{"compound": "β-Ga2O3", "space_group": "C2/m", "system": "Pd on Ga's site", "method": "the study of a defect (r²SCAN, along one configuration coordinate)", "full width at half maximum of the defect emission at 300 K [eV]": 0.65, "Huang–Rhys parameter S of the defect center": 18.3}
{"compound": "N1 Ti2 Zr1", "space_group": "P6₃/mmc, #194", "method": "DFT (r2SCAN)", "ρ [g cm⁻³]": 5.55, "decomposition energy ΔEd (compound minus competing phases) [meV/atom]": 113, "crystal binding energy relative to isolated atoms [eV/atom]": 5.95, "electronic DOS g(EF) [per eV per atom]": 1.06}
{"compound": "double perovskite Ba₂YBiO₆", "space_group": "Fm3̄m, #225", "method": "r²SCAN+rVV10", "enthalpy of formation [eV/atom]": -2.74}
{"compound": "S5 Sc4", "space_group": "I4/m, #87", "method": "DFT (r2SCAN)", "ρ [g cm⁻³]": 3.24, "crystal binding energy relative to isolated atoms [eV/atom]": 5.63, "electronic DOS g(EF) [per eV per atom]": 0.374}
{"compound": "ZnPt3O6", "space_group": "Cmmm", "method": "DFT (r2SCAN)", "B0 [GPa]": 221}
{"compound": "Br8 Sn1 Tl6", "space_group": "Fm3̄m, #225", "method": "r²SCAN+rVV10", "G-modulus [GPa]": 6, "Young's modulus [GPa]": 17}
{"compound": "Cu4 La3 Si4", "space_group": "Immm, #71", "method": "DFT (r2SCAN)", "net spin moment [Bohr magnetons per atom]": 0.00}
{"compound": "Mn1 O3 Te1", "space_group": "Pnma, #62", "system": "gap: HSE06, wavelength: 589, thickness: 500", "method": "r²SCAN+U with independent particles and HSE06's gap", "difference in optical absorption threshold between polarizations [eV]": 0.07, "absorption coefficient at 589 nm [per μm]": 0.00, "maximum theoretical power conversion efficiency (PCE) of a solar absorber layer 500 nm thick [%]": 0.0, "independent-particle electronic dielectric constant": 4.59, "Abbe number": 23.2}
{"compound": "Zr4AsTe5", "space_group": "Cm", "method": "r²SCAN+rVV10", "ρ [g cm⁻³]": 6.52, "decomposition energy ΔEd (compound minus competing phases) [meV/atom]": 48, "crystal binding energy relative to isolated atoms [eV/atom]": 5.04, "electronic DOS g(EF) [per eV per atom]": 0.42}
{"compound": "Co1 Ir2", "space_group": "Immm, #71", "method": "DFT (r2SCAN)", "B0 [GPa]": 301}
{"compound": "Cr1 Fe4 O16 Rh3 Zn4", "space_group": "C2/m, #12", "method": "hybrid DFT (HSE06)", "ρ [g cm⁻³]": 6.09, "decomposition energy ΔEd (compound minus competing phases) [meV/atom]": 0}
{"compound": "Cd4 S5 Zn1", "space_group": "R3m, #160", "method": "DFT (r2SCAN)", "calculated electronic band gap [eV]": 1.61}
{"compound": "Co2 Pd1 Se4", "space_group": "Fd3̄m, #227", "method": "DFT (r2SCAN)", "mean atomic volume [Å³ per atom]": 18.2}
{"compound": "Al3 Mn1 Ta2", "space_group": "R3̄m, #166", "method": "DFT (r2SCAN)", "max. atomic moment [μ_B]": 2.91, "saturation magnetisation μ_0M_s [T]": 0.00, "Fermi-level spin polarization magnitude [%]": 0.00, "ferromagnetic stabilization energy relative to the lowest competing magnetic order [meV per magnetic atom]": -13}
{"compound": "pyrochlore Pr₂Sn₂O₇", "method": "DFT (r2SCAN)", "ρ [g cm⁻³]": 6.91, "decomposition energy ΔEd (compound minus competing phases) [meV/atom]": -126}
{"compound": "Co2 Mn3", "space_group": "R3̄m, #166", "system": "(101̄4) facet", "method": "DFT (r2SCAN)", "WF [eV]": 3.96}